First-principles data

Compound & System & Method & Remark & Quadrupole coupling C_Q of ¹⁷O [MHz] \\
\hline
amorphous phase of InGaZnO4 (270 K/ps quench) & O atom (bonded to 1 Ga and 3 Zn; 2.64 Å from the defect) at an O vacancy holding one H (charge -1; as H on metal; the missing O was bonded to 1 In, 1 Ga and 2 Zn; nearest metals Zn at 1.8 Å, In at 2.0 Å, Ga at 2.2 Å, Zn at 2.3 Å and In at 3.4 Å) & HSE06 on r2SCAN geometries & such values missed their lab check; a learned potential made the glass; it may ionize in a larger cell; metals trap two of the electrons, and in HSE06 such forms are almost never as stable as charge +1; includes a lasting rearrangement of the glass & -2.41 \\
a-InZnO (In:Zn = 1:3) & O atom (bonded to 1 In and 3 Zn; 3.26 Å from the defect) at an O vacancy holding one H (charge +1; as H on metal; the missing O was bonded to 2 In and 2 Zn; nearest metals Zn at 1.8 Å, Zn at 2.3 Å, In at 2.5 Å, In at 2.6 Å and Zn at 2.8 Å) & HSE06 on r2SCAN geometries & such values missed their lab check; a learned potential made the glass & -2.65 \\